the reaction SiH(CH3)3* → Si(CH3)3* + H* on Cu(111) | r²SCAN+rVV10//rev-vdW-DF2 (remark: the same calculation in rev-vdW-DF2 missed its lab check) | forward barrier Ea,fwd, referenced to the adsorbed reactant 0.18 eV | transition-state energy referenced to the vapor-phase reactant -0.51 eV
the reaction Ni(Cp)* → Ni* + (Cp)* on Si-terminated NiSi2(111) | RPBE//rev-vdW-DF2 | forward barrier Ea,fwd, referenced to the adsorbed reactant 0.51 eV
decomposition of surface-bound CH₃NC(CH₃)NCH₂ to surface-bound CH₃NC(CH₃)NCH and hydrogen adatom on Co(0001) | optB88-vdW//rev-vdW-DF2 (remark: the same calculation in rev-vdW-DF2 missed its lab check) | forward barrier Ea,fwd, referenced to the adsorbed reactant 0.42 eV | transition-state energy referenced to the vapor-phase reactant -2.08 eV
decomposition of adsorbed CH₃O to adsorbed CH₃ and adsorbed O on the nitrogen-terminated (101̄1) face of ε-TaN | r²SCAN+rVV10//rev-vdW-DF2 (remark: the same calculation in rev-vdW-DF2 missed its lab check) | forward barrier Ea,fwd, referenced to the adsorbed reactant 1.37 eV
dissociation step *CH₃C(O)NC → *CH₃CO + *CN on the (0001) facet of Ru | optB88-vdW//rev-vdW-DF2 (remark: the same calculation in rev-vdW-DF2 missed its lab check) | forward barrier Ea,fwd, referenced to the adsorbed reactant 0.99 eV
P(CH₃)₃(a) → P(CH₃)₂(a) + CH₃(a), θ-CuAl₂(001), Al termination | rev-vdW-DF2 (remark: this method missed its lab check) | forward barrier Ea,fwd, referenced to the adsorbed reactant 1.59 eV | transition-state energy referenced to the vapor-phase reactant 0.41 eV
the reaction Al(CH3)F* → Al(CH3)* + F* on W(110) | r²SCAN+rVV10//rev-vdW-DF2 (remark: the same calculation in rev-vdW-DF2 missed its lab check) | forward barrier Ea,fwd, referenced to the adsorbed reactant 0.48 eV
reaction Rh(acac)(cod)* → Rh(cyclo[CH2CH2CHCHCH2CHCHCH])(acac)* + H* on Rh(111) precovered with 2.5 CH3 per nm², 1.57 nm² cell, acac: acetylacetonate, cod: 1,5-cyclooctadiene | r²SCAN+rVV10//rev-vdW-DF2 (remark: the same calculation in rev-vdW-DF2 missed its lab check on clean surfaces' barriers; the layer rearranges into a higher form than its reference, and a lower one may exist; the search may have missed a lower arrangement of the layer; the slab's lower magnetic state isn't used) | forward barrier Ea,fwd, referenced to the adsorbed reactant 0.83 eV
the reaction CH2NH2* → CHNH2* + H* on Si-terminated tetragonal WSi2(112) | rev-vdW-DF2 (remark: this method missed its lab check; the barrier may be too low, as DFT didn't follow the whole path) | forward barrier Ea,fwd, referenced to the adsorbed reactant 1.19 eV
SiBr₃Cl(a) → SiBr₃(a) + Cl(a) on the Si-terminated (111) face of TiSi₂, Strukturbericht C54 | rev-vdW-DF2 (remark: this method missed its lab check) | forward barrier Ea,fwd, referenced to the adsorbed reactant 0.54 eV | transition-state energy referenced to the vapor-phase reactant 0.07 eV
the reaction CH2CH* → CH2* + CH* on Al/Rh-terminated RhAl(110) | r²SCAN+rVV10//rev-vdW-DF2 (remark: the same calculation in rev-vdW-DF2 missed its lab check; the saddle has no imaginary mode on a rigid slab) | forward barrier Ea,fwd, referenced to the adsorbed reactant 1.69 eV
decomposition of surface-bound CHCHC(CHC)CHCH to surface-bound CHCHC(CHC)CHC and hydrogen adatom on Ni(111) | rev-vdW-DF2 (remark: this method missed its lab check) | forward barrier Ea,fwd, referenced to the adsorbed reactant 0.58 eV
decomposition of surface-bound CH₂CHCCH to surface-bound CH₂CHCC and hydrogen adatom on Mo(111) | RPBE//rev-vdW-DF2 | forward barrier Ea,fwd, referenced to the adsorbed reactant 0.37 eV | transition-state energy referenced to the vapor-phase reactant -2.34 eV
the reaction MoO(NH)(OH)Cl2* → MoO(OH)Cl2* + NH* on Mo/N-terminated β-Mo2N(001) | r²SCAN+rVV10//rev-vdW-DF2 (remark: the same calculation in rev-vdW-DF2 missed its lab check; a lower path, on which other bonds change too, may exist; a much lower path may exist) | forward barrier Ea,fwd, referenced to the adsorbed reactant 1.64 eV
surface reaction CH₂NH₂* → CH₂NH* + H* on the Si-terminated IrSi(011) surface (axes b < a < c) | optB88-vdW//rev-vdW-DF2 (remark: the same calculation in rev-vdW-DF2 missed its lab check) | forward barrier Ea,fwd, referenced to the adsorbed reactant 1.00 eV
CH₃F_ads → CH₃_ads + F_ads on aluminum-terminated RuAl(100) | RPBE//rev-vdW-DF2 (remark: a structure isn't fully relaxed) | forward barrier Ea,fwd, referenced to the adsorbed reactant 0.35 eV | transition-state energy referenced to the vapor-phase reactant 0.39 eV